Computed values

Formula; Space group; Case; Functional; Result
GaCu₂Se₂S(001); Cc; top layer Se₂S, then CuGa and, on the other side, top layer Cu, then CuGa; DFT (r2SCAN); "average surface energy 0.57 J/m²; half the trace of the mean surface stress tensor (tensile positive) -0.2 N/m"
BiZnTi₆(111); Pm3̄; top layer Zn, then 3 Ti and, on the other side, top layer 3 Ti, then Bi; DFT (r2SCAN); "average surface energy 1.60 J/m²; half the trace of the mean surface stress tensor (tensile positive) 0.3 N/m"
Mg₁₅Si(101̄1); P6̄m2; top layer Mg₃Si, then 4 Mg and, on the other side, top layer 4 Mg, then 4 Mg and 4 Mg; DFT (r2SCAN); "average surface energy 0.68 J/m²; half the trace of the mean surface stress tensor (tensile positive) 1.1 N/m"
Rh₃Se₈(112̄0); R3̄; top layer RhSe₂, then Se and, on the other side, top layer Se, then Se and Rh₂Se₂; DFT (r2SCAN); "average surface energy 0.73 J/m²; half the trace of the mean surface stress tensor (tensile positive) 0.6 N/m"
NbCoIrZn; F-43m; (100) surface, ending in CoIr over NbZn and, on the other side, ending in NbZn over CoIr; DFT (r2SCAN); "average surface energy 2.81 J/m²; half the trace of the mean surface stress tensor (tensile positive) 3.4 N/m"
V3SiC; Cmcm; (010) surface, ending in 2 Si over 2 V and, on the other side, ending in 2 V over V; DFT (r2SCAN); "average surface energy 2.95 J/m²; half the trace of the mean surface stress tensor (tensile positive) 2.1 N/m"
Al₄Ba₇Sb₉(110); Pmmn; top layer half a plane of Sb, then Ba; r2SCAN+rVV10; "average surface energy 0.66 J/m²; half the trace of the mean surface stress tensor (tensile positive) 0.5 N/m"
Zn₃Rh₄Hf(100); P4/mmm; top layer HfRh₂Zn, then Rh₂Zn₂ and, on the other side, top layer Rh₂Zn₂, then HfRh₂Zn; DFT (r2SCAN); "average surface energy 2.00 J/m²; half the trace of the mean surface stress tensor (tensile positive) 2.4 N/m"
CoGa5; I4/mcm; (110) surface, ending in 2 Ga over Ga and, on the other side, ending in Ga over CoGa; DFT (r2SCAN); "average surface energy 0.87 J/m²; half the trace of the mean surface stress tensor (tensile positive) 1.6 N/m"
InCa(001); I4/mmm; top layer 4 In, then Ca and, on the other side, top layer Ca, then 2 Ca; DFT (r2SCAN); "average surface energy 0.96 J/m²; half the trace of the mean surface stress tensor (tensile positive) -0.1 N/m"
CrCoP; Pnma; (001) surface, ending in Cr over P and, on the other side, ending in Cr over P, Co, Co and P; DFT (r2SCAN); "average surface energy 2.04 J/m²; half the trace of the mean surface stress tensor (tensile positive) 1.0 N/m"
Hg5Se4S; R3m; (10-11) surface, ending in Hg over Se, Hg, Se, Hg and S and, on the other side, ending in Se over Hg, Se, Hg and S; r2SCAN+rVV10; "average surface energy 0.36 J/m²; half the trace of the mean surface stress tensor (tensile positive) 0.2 N/m"
filled skutterudite Fe₄NdSb₁₂(111); -; top layer NdSb₃ (out of NdSb₆), then 3 Sb and, on the other side, top layer 3 Sb (out of NdSb₆), then 3 Sb, 4 Fe, 3 Sb, NdSb₆ and 3 Sb; DFT (r2SCAN); "average surface energy 0.84 J/m²; half the trace of the mean surface stress tensor (tensile positive) 0.2 N/m"
Ir₂Mn(001); Cm; top layer Ir, then Ir and Ir and, on the other side, top layer Mn, then Ir; DFT (r2SCAN); "average surface energy 2.53 J/m²; half the trace of the mean surface stress tensor (tensile positive) 3.8 N/m"
Fe₅Ge(0001); P3̄m1; top layer Fe, then Fe and Fe and, on the other side, top layer Ge, then Fe; DFT (r2SCAN); "average surface energy 2.05 J/m²; half the trace of the mean surface stress tensor (tensile positive) 1.8 N/m"
LaNiO3; R-3c; (0001) surface, ending in Ni over LaO3 and, on the other side, ending in LaO3 over Ni; DFT (r2SCAN); "average surface energy 1.70 J/m²; half the trace of the mean surface stress tensor (tensile positive) -0.1 N/m"
quaternary Heusler CrFeCoGa; F-43m; (111) surface, ending in Fe over Cr and, on the other side, ending in Ga over Co; DFT (r2SCAN); "average surface energy 2.64 J/m²; half the trace of the mean surface stress tensor (tensile positive) 1.1 N/m"
Al₂Co₃Mn(0001); P3̄m1; top layer Co, then Al, Co and Al and, on the other side, top layer Al, then Co; DFT (r2SCAN); "average surface energy 2.74 J/m²; half the trace of the mean surface stress tensor (tensile positive) -1.0 N/m"
ScPdGa; Pnma; (100) surface, ending in half a plane of Sc over Sc and, on the other side, ending in half a plane of Sc over Ga; DFT (r2SCAN); "average surface energy 1.48 J/m²; half the trace of the mean surface stress tensor (tensile positive) 0.8 N/m"
Ir₂Ti₂La(101); I4/mmm; top layer La, then Ti and, on the other side, top layer Ti, then Ir; DFT (r2SCAN); "average surface energy 1.80 J/m²; half the trace of the mean surface stress tensor (tensile positive) 1.9 N/m"
La₆Ge₂Te₃Se(100); C2/m; top layer La, then TeSe and, on the other side, top layer LaGeTe, then La; r2SCAN+rVV10; "average surface energy 0.72 J/m²; half the trace of the mean surface stress tensor (tensile positive) 0.9 N/m"
RhSrGe₃(101); I4mm; top layer half a plane of Sr, then Ge and Rh and, on the other side, top layer half a plane of Sr, then Ge and Ge; DFT (r2SCAN); "average surface energy 1.01 J/m²; half the trace of the mean surface stress tensor (tensile positive) 1.4 N/m"
InNi₄Zr(110); F4̄3m; top layer 2 Ni, then ZrNi₂In and, on the other side, top layer ZrNi₂In, then 2 Ni; DFT (r2SCAN); "average surface energy 2.00 J/m²; half the trace of the mean surface stress tensor (tensile positive) 1.4 N/m"
Zn₄Se₃S(100); P4̄3m; top layer half a plane of Zn, then SeS and, on the other side, top layer half a plane of Zn, then 2 Se; DFT (r2SCAN); "average surface energy 0.63 J/m²; half the trace of the mean surface stress tensor (tensile positive) -0.2 N/m"
CuNi₃Y₄(001); Pmm2; top layer Y, then Ni, Ni, Y and Y and, on the other side, top layer Y, then Ni; DFT (r2SCAN); "average surface energy 0.99 J/m²; half the trace of the mean surface stress tensor (tensile positive) 1.5 N/m"
ZnRu₃V₂(100); P4/mmm; top layer V₂Zn, then 3 Ru and, on the other side, top layer 3 Ru, then V₂Zn; DFT (r2SCAN); "average surface energy 2.84 J/m²; half the trace of the mean surface stress tensor (tensile positive) 2.1 N/m"
Cu₃PSe₃S(110); Cm; top layer half a plane of Cu, then Se, Cu and S and, on the other side, top layer half a plane of Cu, then Se; DFT (r2SCAN); "average surface energy 0.33 J/m²; half the trace of the mean surface stress tensor (tensile positive) -0.2 N/m"
UCaLiF₈(110); I4̄; top layer F, then Ca and, on the other side, top layer F, then F and F; r2SCAN+U; "average surface energy 0.38 J/m²; energy of occupied surface states above the valence band maximum 0.61 eV; half the trace of the mean surface stress tensor (tensile positive) -0.6 N/m"
Sn₂Ag₂ScY(101̄0); P3m1; top layer AgSn, then YSc; DFT (r2SCAN); "average surface energy 1.36 J/m²; half the trace of the mean surface stress tensor (tensile positive) 1.7 N/m"
Ga₂IrRhSr(103); I4̄m2; top layer Rh, then Ga and, on the other side, top layer Ir, then Ga; DFT (r2SCAN); "average surface energy 1.31 J/m²; half the trace of the mean surface stress tensor (tensile positive) 0.4 N/m"
Ba3Pt2O7; Cc; (110) surface, ending in O (out of 4 O) over O and, on the other side, ending in 3 O (out of 4 O) over Pt; DFT (r2SCAN); "average surface energy 1.03 J/m²; half the trace of the mean surface stress tensor (tensile positive) -1.1 N/m"
BiIn₅(0001); R32; top layer half a plane of In, then Bi and, on the other side, top layer half a plane of In, then 3 In; DFT (r2SCAN); "average surface energy 0.31 J/m²; half the trace of the mean surface stress tensor (tensile positive) 0.6 N/m"